According to DFT-r2SCAN, ordered BaZn0.75Hg0.25As in P1, no. 1 has a minimum optical phonon frequency ω_min at the Γ point (imaginary modes negative) of 42.31 cm^-1.
According to DFT-r2SCAN, RbH2SeI in Pmma, no. 51 has an orientationally averaged effective hole mass (harmonic average) of 1.142 m0.
At the DFT-HSE06 level, GeSiC in Imm2, no. 44 (+3% [100] uniaxial strain, lateral dimensions fixed) (remark: doubtful) shows a calculated minimum direct band gap of 0.443 eV.
According to DFT-HSE06, AlGa2P2Sb in Cm, no. 8 (+2% biaxial strain parallel to (100)) has a calculated band gap E_g of 1.44 eV.
According to DFT-r2SCAN, Ti3GeN4O2 in P1 has a density ρ of 3.189 g/cc, a mean NN distance of 1.816 Å, an a-axis length of 5.340 Å, a lattice parameter b of 5.790 Å, a lattice constant c of 5.818 Å and an average distance between Ge and its 4 nearest neighbours of 1.817 Å.
According to DFT-r2SCAN, V3Zn in P4/mmm, no. 123 has a phonon-limited basal-plane resistivity at 300 K of 36.72 μΩ-cm, a c-axis electron-phonon resistivity at 300 K of 56.71 μΩ-cm, an EPC constant λ of 0.710 and an average distance an electron travels between collisions at 300 K of 2.342 nm.
According to DFT-HSE06, Zr3SiSe in Cmcm (+2.4% biaxial strain in the (001) plane) has a calculated band gap E_g of 0.00 eV.
At the DFT (LDA) level, MnPt8 in I4/mmm, no. 139 shows a density of electronic states g(E) within roughly 0.2 eV on either side of the Fermi level of 1.295 states/eV per atom, a spin polarisation near the Fermi level of 28.71 % and a maximum local spin moment of 3.461 μ_B.
According to r2SCAN+rVV10, Ru4NiAl5 in P4/mmm, no. 123 has an E_form of -0.71 eV per atom.
According to DFT-HSE06, MgTlSbCl6 in P312, no. 149 has a calculated band gap E_g of 4.00 eV.
At the DFT-PBEsol level, Co3NiRu4 in Im-3m, no. 229 (fixed Co3NiMn4 cell) shows a calculated band gap E_g of 0.00 eV.
According to HISS+SOC, Lu2AsBi in R-3m, no. 166 (fixed La2AsBi cell) has a calculated band gap E_g of 0.00 eV.
According to Hartree-Fock, AgZn2GaSe4 in I-42m, no. 121 (-2.4% strain applied along the [110] axis) has a minimum optical phonon frequency ω_min at the Γ point (imaginary modes negative) of 56.44 cm^-1.
At the DFT-PBEsol level, PbMg4Se5 in Imm2 shows an E_form of -1.01 eV per atom.
According to DFT-r2SCAN, Sr3Cu2AgAs3 in R32, no. 155 has a density of electronic states g(E) within roughly 0.4 eV on either side of the Fermi level of 0.181 states/eV per atom, a largest normal-mode wavenumber at the simulation cell's Brillouin-zone center of 219.1 cm^-1 and an alloy formation enthalpy from the P-6m2 parent compounds SrCuAs and SrAgAs of 0.196 meV/atom.
According to HSEsol+SOC, IrAgCuGa in F-43m, no. 216 has a density of electronic states g(E) within roughly 0.2 eV on either side of the Fermi level of 0.292 states/eV per atom and an avg. Fermi velocity v_F of 8.621 10⁵ m/s.
According to MS-PBEl, ordered Mg0.25Hg0.75Te in I-42m, no. 121 has a volume of 35.1 A^3/atom.
At the r2SCAN+D3(BJ) level, BaY2O4 in Fd-3m, no. 227 shows a volume of 17.5 A^3/atom.
At the DFT (LDA) level, L12 Pt3In in Pm-3m, no. 221 (+2.4% strain applied along the [001] axis) shows a calculated band gap E_g of 0.00 eV. In experiments on unstrained Pt3In (Cu3Au type, Pm-3m), the band gap is 0 eV (a metal, no gap).
According to DFT-r2SCAN, fcc Cu (+1% strain applied along the [001] axis) has a density of electronic states g(E) within roughly 0.2 eV on either side of the Fermi level of 0.285 states/eV per atom, an avg. Fermi velocity v_F of 11.40 10⁵ m/s, a direction-averaged ω_p of 9.262 eV, a ħω_p,ab of 9.261 eV, an unscreened plasma frequency along c of 9.265 eV and a (ρλ)_avg over directions of 6.574 10⁻¹⁶ Ω m². In experiments on unstrained Cu (Fm-3m), the plasma energy is 9.3 eV (bulk) and the plasma energy is 8.76 eV (Drude fit to optical data).
At the DFT-HSE06 level, CoNi3Si8 in Pm-3m (-0.75% uniaxial strain along [110]) shows a density of electronic states g(E) within roughly 0.4 eV on either side of the Fermi level of 0.106 states/eV per atom.
According to DFT-r2SCAN, SrNiSO6 in P312, no. 149 has a minimum optical phonon frequency ω_min at the Γ point (imaginary modes negative) of 130.7 cm^-1, an average high-frequency dielectric constant of 5.367 and a zero-frequency electronic refractive index (directional average) of 2.317.
According to DFT-r2SCAN, K2PbSnSb2 in P3m1, no. 156 has an average electron effective mass of 0.17 m0.
At the DFT-r2SCAN level, Co3Ga2Ge in Cmmm, no. 65 shows a minimum optical phonon frequency ω_min at the Γ point (imaginary modes negative) of 107.6 cm^-1.